DFT results

a-InGaZnO₄ model prepared by cooling at 270 K/ps, Ga atom (bonded to 4 O; 3.37 Å from the defect) at interstitial H (charge -1; as H on metal; nearest metals In at 1.8 Å, In at 2.8 Å, Zn at 3.1 Å, Ga at 3.1 Å and Zn at 3.3 Å)
functional: DFT-r2SCAN
remark: such values missed their lab check; a learned potential made the glass; usually not the lowest form at this charge
⁷¹Ga quadrupole coupling constant (C_Q): -21.4 MHz
η (EFG): 0.40